First-principles data

With anisotropic Eliashberg theory in r²SCAN, we obtain for BaCa6Mg6 (R3m) (spin-orbit: if heavy) a superconducting transition temperature from anisotropic Eliashberg theory in r2SCAN, including any correction for spin-orbit coupling of 0.0 K.

Calculations on PrLuO3 perovskite with r2SCAN yield a modulus of rigidity of 76 GPa and a modulus of elasticity of 196 GPa.

With HSE06, we obtain for the barium rhodium silicide BaRh2Si9 (C2/c) a theoretical E_g^dir of 0.56 eV, a crystallographic density D_x of 4.81 g/cm3 and a ΔE vs. competing phases of -2 meV atom⁻¹.

Calculations on Mg2CdZn2Te5 (I-4m2) with HSE06 with spin-orbit coupling yield a difference between the direct and fundamental band gaps (HSE06+SOC) of 0.00 eV and a decrease in the HSE06 bandgap on including SOC of 0.29 eV.